First-principles data

Crystal; Case; Method; Remark; Mean bond length ⟨d⟩ between H2O and its 1 cation neighbour on the face with positive bound charge [angstrom]; avg. Bader partial charge of H2O (bound to 1 cation, positive polar surface) [e]
freestanding Hf0.5Zr0.5O2 membrane with (101) faces and 8 cation layers, derived from the polar oIII polymorph (Pca2_1); 3 HCl adsorbed for every 37 Å² of each face, alternately stacked Hf and Zr planes, polar direction parallel to c; r²SCAN+rVV10; "not checked against measurements; it may have no barrier to the lower form; only metastable"; 2.16; 0.05